r2SCAN+SOC gives Se substituting for S in Zr2S (P-3m1) (1 in 9) (remark: doubtful: it includes the strain energy of another functional's geometry) a ΔE$_{sub}$ of 1.03 eV.